{"formula": "interstitial H in amorphous In2O3", "case": "180-atom sample no. 3, Fermi level at the conduction band minimum, against ½H2", "xc": "HISS", "remark": "a learned potential made the glass; the activation energy is too high, to judge by measurements; the highest saddle's energy is only estimated", "E_form,min + E_mig (long-range), charge +1 [eV]": -0.01}
{"formula": "H interstitial in amorphous In-Ga-Zn-O (In:Ga:Zn = 2:1:3)", "case": "162-atom model no. 4, EF = E_CBM, chemical potential from ½H2", "xc": "HSE06 (relaxed in HSE06)", "remark": "a learned potential made the glass; the activation energy is too high, to judge by measurements", "E_form,min + E_mig (long-range), charge +1 [eV]": 0.01}
{"formula": "an O vacancy in amorphous InGaZnO4 (cooled at 270 K/ps)", "case": "168-atom sample no. 4, Fermi level at the conduction band minimum, against ½O2", "xc": "HSE06", "remark": "a learned potential made the glass; not checked against measurements; corrected for the glass's own relaxation", "E_form,min + E_mig (long-range), charge +2 [eV]": 3.55}
{"formula": "H interstitial in amorphous In-Ga-Zn-O (In:Ga:Zn = 2:3:1)", "case": "174-atom model no. 7, EF = E_CBM, chemical potential from ½H2", "xc": "r2SCAN", "remark": "a learned potential made the glass; the activation energy is too high, to judge by measurements", "E_form,min + E_mig (long-range), charge +1 [eV]": 0.14}
{"formula": "an O vacancy in amorphous In-Ga oxide (In:Ga = 3:1)", "case": "180-atom sample no. 7, Fermi level at the conduction band minimum, against ½O2", "xc": "HSE06", "remark": "a learned potential made the glass; not checked against measurements", "E_form,min + E_mig (long-range), charge +2 [eV]": 2.76}
{"formula": "an O vacancy in amorphous In-Zn oxide (In:Zn = 1:5)", "case": "150-atom sample no. 4, Fermi level at the conduction band minimum, against ½O2", "xc": "HISS", "remark": "a learned potential made the glass; not checked against measurements; the highest saddle's energy is only estimated", "E_form,min + E_mig (long-range), charge +2 [eV]": 3.84}
{"formula": "H interstitial in amorphous In-Zn-O (In:Zn = 1:3)", "case": "153-atom model no. 5, EF = E_CBM, chemical potential from ½H2", "xc": "r2SCAN", "remark": "a learned potential made the glass; the activation energy is too high, to judge by measurements", "E_form,min + E_mig (long-range), charge +1 [eV]": -0.08}
{"formula": "oxygen vacancy in amorphous In–Ga–Zn–O (In:Ga:Zn = 3:1:2)", "case": "sample mean, EF at the conduction-band edge, referenced to ½O2", "xc": "HSE06", "remark": "a learned potential made the glass; not checked against measurements", "E_form,min + E_mig (long-range), charge +2 [eV]": 2.95}